Calculated properties

## pristine (010) facet of Pnma NiSi (smallest lattice constant b), surface Si atom (bonded to 4 Ni and Si, and to Cl of the adsorbate; 0.1 Å above the adsorbate-free surface's top heavy atom; one of 2 alike) beside reacted SOCl2 (split into OS (on Ni and Si) and 2 × Cl (on Si)), adsorption density 0.89 nm⁻²
r2SCAN+rVV10 results
remark: the thin slab distorts; the surface is metastable, as it has a lower form; other products may be lower
minimum bond distance r_min(Si–Ni): 2.26 Å
longest Si–Ni bond: 2.42 Å
d_Si-Si: 2.46 Å
substrate–adsorbate bond distance d(Si–Cl): 2.09 Å